Simulation summary

| Formula | Functional | Remark | Highest optical phonon frequency at Γ [cm-1] |
|---|---|---|---|
| B2 KH | r²SCAN | without LO-TO splitting | 432 |